Simulation summary

At the DFT (r2SCAN) level, Ti6PtSb2 (P-62m) shows a C11 of 226 GPa, a C12 of 109 GPa, a C13 of 93.7 GPa, a C33 of 174 GPa and a C44 of 79.9 GPa.
According to DFT (r2SCAN), Li4Pd2TlGe (P-4m2) has a spectral width of the hyperbolic regime of 0.00 eV and a mean imaginary part of the interband dielectric function from 800 to 2500 nm of 33.
According to r2SCAN+rVV10 shifted to the HSE06 gap, Rb4Ge(P2S6)2 (C2/c) has an index of refraction along b at a wavelength of 589 nm of 2.11, a refractive index at 589 nm for light polarized at 5° to a of 2.22 and a n(589 nm) nearly ⊥ ab of 2.32.
According to DFT (r2SCAN), Th7Ir3 (P63mc) has a modulus of rigidity (G) of 27.6 GPa, a Young's modulus of elasticity of 74.1 GPa, a Poisson's coefficient ν of 0.34, a crystallographic density Dx of 13.2 g cm⁻³, a bulk modulus B of 79.2 GPa and an elastic anisotropy (universal index) of 0.10.
At the DFT (r2SCAN) level, LaPdIn2 (Cmcm) shows a Bader partial charge averaged over La sites of 1.42 e, a Bader partial charge averaged over Pd sites of -1.10 e and a Bader partial charge averaged over In sites of -0.16 e.
According to DFT (r2SCAN), tin-119 Mössbauer spectra of MgRuSn (Fdd2) has a Sn isomer shift relative to CaSnO3 or SnO2 of 1.66 mm/s, a Sn quadrupole splitting of 0.70 mm/s, a principal EFG component Vzz at the Sn site of -8.33 ×10²¹ V/m² and a tin electric field gradient (EFG) asymmetry parameter of 0.31.
At the r2SCAN+rVV10 level, C12H6Br4 (C2/c) shows a C44 of 1.3 GPa, a C55 of 9.5 GPa, a C66 of 1.9 GPa, a C15 of 1.1 GPa, a C25 of 2.6 GPa and a C35 of -6.0 GPa.
According to DFT (r2SCAN), KIF4 (I4/mcm) has a principal EFG component Vzz at the K site of 1.39 ×10²¹ V/m², a potassium electric field gradient (EFG) asymmetry parameter of 0.00, a K quadrupolar coupling constant CQ (absolute value) of 2.03 MHz, a highest pure quadrupole resonance frequency of potassium of 1.01 MHz, a principal EFG component Vzz at the I site of -229 ×10²¹ V/m² and an iodine electric field gradient (EFG) asymmetry parameter of 0.00.
At the DFT (r2SCAN) level, Pd12Sn3Bi (P4/mmm) shows an imaginary part of the interband dielectric function at 0.5 eV of 29, an imaginary part of the interband dielectric function at 0.75 eV of 34, an imaginary part of the interband dielectric function at 1 eV of 46, an imaginary part of the interband dielectric function at 1.25 eV of 57, an imaginary part of the interband dielectric function at 1.5 eV of 50 and an imaginary part of the interband dielectric function at 2 eV of 32.
According to DFT (r2SCAN), KCdP3O9 (P-6c2) has a principal EFG component Vzz at the K site of 2.03 ×10²¹ V/m², a potassium electric field gradient (EFG) asymmetry parameter of 0.00, a K quadrupolar coupling constant CQ (absolute value) of 2.96 MHz, a highest pure quadrupole resonance frequency of potassium of 1.48 MHz, a principal EFG component Vzz at the Cd site of -0.37 ×10²¹ V/m² and a cadmium electric field gradient (EFG) asymmetry parameter of 0.00.
According to r2SCAN+rVV10, Cs2Mg3S4 (Ibam) has a m*_DOS (electrons) of 0.50 mₑ, an effective density of states in the conduction band at 300 K of 8.7e+18 cm⁻³, an energy difference between the first and second conduction bands of 0.39 eV, a mh* of 2.8 mₑ, a density of states effective mass of holes of 3.8 mₑ and a valence-band effective DOS at 300 K of 1.8e+20 cm⁻³.
According to DFT (r2SCAN), La2IrPt3Si4 (P-4m2) has a wavelength of the dip in R(λ) of 520 nm and a dip reflectance of 42 %.
At the DFT (r2SCAN) level, LaScZn3 (Cmcm) shows a La local moment of 0.10 μ_B and a Sc local moment of 0.13 μ_B.
According to DFT (r2SCAN), Yb2CuGe6 (Amm2) has a volume of 19.4 Å3/atom.
According to DFT (r2SCAN), YZrPd2 (Amm2) has an absorption cross section per unit volume of a small sphere in water from 400 to 700 nm of 19 μm²/μm³ and an absorption cross section per unit volume of a small sphere in water from 700 to 1350 nm of 6.5 μm²/μm³.
At the DFT (r2SCAN) level, ScNiIn5 (P4/mmm) shows a bare plasma frequency ωpl of 5.13 eV, an rms electron group velocity at EF of 7.04 ×10⁵ m/s, a ρ0 × λ of 13.9 ×10⁻¹⁶ Ω m², a ħω_p,min of 3.93 eV, a max. plasma freq. of 5.64 eV and a resistivity–mean free path product along the best axis of 11.8 ×10⁻¹⁶ Ω m².